GeBiSbTe4 (space group P2/m) (+1% biaxial strain parallel to (100)) was studied in GGA-PBE, where its cell volume per atom equals 31.6 Å^3/atom.
Within GGA-PBE, TiGe (space group P63/mmc) is found to have a cell volume per atom of 21.7 Å^3/atom.
Ba2TiNbS6 (space group P-3m1) was studied in SevenNet-0 (machine-learned potential), where its cell volume per atom equals 23.7 Å^3/atom.
Within GGA-PBEsol, CuAl4 (space group Ccce) is found to have a cell volume per atom of 16.6 Å^3/atom.